formula; case; method; remark; result
clean Ru(0001); "reaction [C4H9S]* + TiI4 → I* + [C4H9S]TiI3 at a full inhibitor layer of butanethiol (bound by BuSH → C4H9S* + ½ H2; 5.7 per nm²), less one molecule per cell,, lateral cell area 1.57 nm², under 10 Pa of gas"; transition-state theory on r2SCAN+rVV10; "not checked against measurements; from a constrained structure, not a true saddle; the products lie above the transition state; the top may be a constrained point on the way into the layer; with estimated vibrations"; log10 of the reaction probability at 400 °C -3.1
bare W(110); "bis(cyclopentadienyl)dimethylhafnium adsorbed on a full inhibitor layer of butanethiol (bound by BuSH → C4H9S* + ½ H2; 6.1 per nm²), less one molecule per cell,, 1.48 nm² cell, gas at 10 Pa"; transition-state theory on r2SCAN+rVV10; "not checked against measurements; the reference layer relaxed to a lower form; with estimated vibrations"; log10(equilibrium coverage) of the molecularly adsorbed species at 250 °C, as a fraction of sites and with reactions neglected -9.2
bare a-HfO2; "reaction [C6H5N]H* + Hf(NMe2)4 → [C6H5N]Hf(NMe2)3* + HNMe2 (Hf(NMe2)4 = tetrakis(dimethylamido)hafnium) at a full inhibitor layer of aniline (bound by aniline → C6H6N* + H*; 1.7 per nm²), lateral cell area 1.19 nm², under 10 Pa of gas"; transition-state theory on optB88-vdW//r2SCAN+rVV10; "not checked against measurements; one patch of a glass that a learned potential made; with estimated vibrations"; "k_B T² d ln k/dT for the reaction from the adsorbed state at 250 °C 2.00 eV; lg(k/s⁻¹) for the reaction starting from the adsorbed state, 250 °C -6.2; log10(k_rev/s⁻¹) at 250 °C 4.6; log10 of the reaction probability at 250 °C -12.3"
amorphous SiO2 with 4.1×10¹⁴ OH/cm²; "reaction O-H* + LaCp3 → O-La(C5H5)2* + CpH (LaCp3 = tris(cyclopentadienyl)lanthanum) at a full inhibitor layer of (dimethylamino)trimethylsilane (bound by SiMe3(NMe2) + H* → SiC3H9* + C2H7N; 2.8 per nm²), lateral cell area 1.45 nm², under 10 Pa of gas"; transition-state theory on rev-vdW-DF2//r2SCAN+rVV10; "not checked against measurements; a spectator ligand has slipped on or left its metal; one patch of a glass that a learned potential made; the slab has a lower form; with estimated vibrations"; lg(k/s⁻¹) for the reaction starting from the adsorbed state, 250 °C -15.4